Simulation summary

Within DFT (r2SCAN), v_Cd⁰ (site 2 of 2) in tetragonal Mg3Cd3Zn2Se8 (No. 81) (simulation box of 32 atoms) is found to have an avg. 1NN radial relaxation around the defect (+ outward, − inward) of -0.040 angstrom and a displacement d_max of the most displaced host atom of 0.092 angstrom. The (110) face of tetragonal TaRu5Si4 (No. 123) (thickness t = 6.2 Å) was studied in DFT (r2SCAN), where its density of states within about 0.2 eV of the Fermi energy equals 0.418 states/eV per atom. The (100) face of tetragonal Si4CGe3 (No. 121) (thickness t = 13.1 Å) was studied in hybrid DFT (HSE06), where its electron affinity equals 4.60 eV. Within DFT (r2SCAN), F_N in tetragonal LaRh2Si2N (No. 139) (1 of 5 replaced) is found to have a density of states within about 0.4 eV of the Fermi energy of 0.332 states/eV per atom.